Formula; Space group; System; Functional; Remark; Result
KLi4NbO5; P-1; nitrogen at the oxygen position (N_O), 2i, frac. coords. 0.42 0.71 0.87, growth conditions minimizing the defect's E_form; r2SCAN with HSE06 band edges; further charges may be stable; formation energy (E_F = E_g/2) 1.32 eV
KNiGa2(PO4)3·2H2O(20-1) slab; C2/c; O termination above O, O and O, from the bulk band edges; r2SCAN+U; -; ionization potential (IP) 7.91 eV
wurtzite AlN; -; defect pair of titanium at the aluminum position and zirconium at the aluminum position (Ti_Al–Zr_Al); HSE06; -; "total spin moment for q = +2 0 Bohr magnetons; total spin moment for q = +1 1 Bohr magnetons; total spin moment for q = 0 2 Bohr magnetons; total spin moment for q = -2 0 Bohr magnetons"
AuTiF6; P-1; -; r2SCAN+U+rVV10; -; "single-layer electron affinity 6.89 eV; vertical distance between the top and bottom atoms of a layer 2.74 Å; bulk layer spacing d 3.97 Å; closest interlayer contact distance 2.66 Å"
BiInO3(110) slab; Pna2_1; a half-occupied layer of Bi termination above a half-occupied layer of O, a half-occupied layer of Bi and 2 O, from the bulk band edges; HSE06; -; ionization potential (IP) 6.12 eV
Zr2InN; P63/mmc; (10-10) surface, ending in half a plane of N over Zr2In; r2SCAN; -; surface energy per unit area 1.75 J m⁻²
zinc-blende GaP; F-43m; P vacancy, in the growth that favours it most; r2SCAN with HSE06 band edges; further charges may be stable; "formation energy in the +1 charge state with the Fermi level at the valence band maximum 1.76 eV; formation energy in the 0 charge state with the Fermi level at the valence band maximum 2.95 eV; formation energy in the -1 charge state with the Fermi level at the valence band maximum 4.31 eV; formation energy in the -2 charge state with the Fermi level at the valence band maximum 6.01 eV; formation energy in the -3 charge state with the Fermi level at the valence band maximum 8.09 eV"
Pd4Ge(010) slab; Cmmm; 2 Pd termination above Ge; r2SCAN; -; surface energy per unit area 1.41 J m⁻²
Ba3YMnS6(01-12) slab; R-3c; a half-occupied layer of S termination above Ba and, on the other side, a half-occupied layer of S termination above S and BaY; r2SCAN+rVV10; -; "average surface energy 0.87 J m⁻²; isotropic part of the mean tensile surface stress 0.4 N/m"
BaAl2Sb2O7; R32; potassium at the barium position (K_Ba), at the chemical potential limit most favorable to the defect; r2SCAN with HSE06 band edges; further charges may be stable; formation energy (E_F = E_g/2) 1.34 eV
CaGa4O7; C2/c; Ga on Ca's site; DD-RSH-CAM; further charges may be stable; "(+/0) defect level above the top of the valence band 5.68 eV; (+/0) defect level below the bottom of the conduction band 0.84 eV; (0/-) defect level above the top of the valence band 5.81 eV; (0/-) defect level below the bottom of the conduction band 0.71 eV"
La2Mn2O3Se2; I4/mmm; La–Mn antisite pair, charge: 0; r2SCAN; -; site-exchange energy for two neighboring atoms 3.16 eV
triclinic Mg2B2O5; -; nitrogen at the oxygen position (N_O), 2i, frac. coords. 0.06 0.86 0.3, growth conditions minimizing the defect's E_form; r2SCAN with HSE06 band edges; -; formation energy (E_F = E_g/2) 1.59 eV
Sn2O3; R-3; hydrogen interstitial (H_i), at the chemical potential limit most favorable to the defect; r2SCAN+rVV10 with HSE06 band edges; -; "formation energy in the +1 charge state with the Fermi level at the valence band maximum -0.02 eV; formation energy in the 0 charge state with the Fermi level at the valence band maximum 2.28 eV; formation energy in the -1 charge state with the Fermi level at the valence band maximum 3.71 eV"
Na6CdCl8; Fm-3m; missing chlorine atom (V_Cl), Wyckoff 24e, x = 0.24, y = 0, z = 0; r2SCAN with HSE06 band edges; further charges may be stable; "zero-phonon energy for hole capture at a centre of charge -1 4.05 eV; E_rel (h⁺ capture at q = -1) 1.71 eV; avg. phonon energy (h⁺ capture at q = -1) 17 meV; lower limit of the Huang-Rhys parameter for hole capture at q = -1 99.3; classical barrier ΔE_b for non-radiative hole capture in the -1 charge state 0.80 eV; luminescence band maximum for radiative capture of a hole by the defect with charge -1 2.34 eV"
TiRu3O8(011) slab; Immm; 2 O termination above TiRu; r2SCAN; -; workfunction 6.15 eV